Computed values

compound	symmetry	system	method	remark	result	observed
NbSSe	#160	-0.8% biaxial strain in the (0001) plane	GFN1-xTB (tight binding)	-	near-Fermi-level density of states (DOS, window half-width ≈ 0.2 eV) 1.410 states/eV per atom; avg. Fermi velocity vF 1.267 10⁵ m/s; total energy per atom referenced to zero strain 0.605 meV per atom; average in-plane stress (tensile positive) -0.946 GPa	-
NbSi3C4	#156	-	PBE	-	near-Fermi-level density of states (DOS, window half-width ≈ 0.4 eV) 0.172 states/eV per atom	-
VNbSe4	#14	no spin	PBEsol	-	cell volume per atom 20 Å³ per atom	-
ZrSiC2	#186	+1.2% biaxial strain in the (0001) plane	PBEsol	-	hole effective mass mh* harmonically averaged over directions 0.771 m0; total energy per atom referenced to zero strain 3.501 meV per atom; average in-plane stress (tensile positive) 3.750 GPa	-
Fe5Pt2Ni3	#123	-	PET-OMat-S (machine-learned potential)	without LO-TO splitting	highest optical phonon frequency at Γ 269 cm^-1	-
KYSn2O6	#38	started as Cm	HSE06@PBE	-	theoretical energy gap 3.2 eV	-
LuFe2	Fd-3m	-	PBEsol	-	density 10.97 g/cm^3; ⟨dNN⟩ 2.628 Å; length of lattice vector a 7.029 Å; average distance from the Lu site to its 16 nearest neighbors 2.946 Å	a = 7.222 Å (C15 Cu2Mg type)
Sr3HfTi2O9	P4/mmm	+1% biaxial strain in the (100) plane, other dimensions held	r2SCAN	-	⟨dNN⟩ 2.140 Å; minimum first-shell distance around Hf 1.997 Å; maximum distance from Hf to its first-shell neighbors 2.103 Å	-
SrCaF4	#123	-	PBE	-	lowest zone-center optical phonon frequency (negative if imaginary) 132.0 cm^-1; average electronic part of the relative permittivity 2.238; direction-averaged n(0) 1.496; refractive index difference ne − no 0.000	-
C15 CaNi2	#227	+2.4% biaxial strain in the (001) plane	LDA	-	near-Fermi-level density of states (DOS, window half-width ≈ 0.2 eV) 0.936 states/eV per atom; total energy per atom referenced to zero strain 7.742 meV per atom; average in-plane stress (tensile positive) 3.534 GPa	-
GaB2AsSb2	#44	-	PBEsol	doubtful: the gap is so narrow that the bands may be inverted	electron band mass 0.30 m0	-
chalcopyrite magnesium silicon nitride	-	+2.25% biaxial strain in the (001) plane	PBE	-	lowest zone-center optical phonon frequency (negative if imaginary) 264.7 cm^-1; average electronic part of the relative permittivity 4.501	-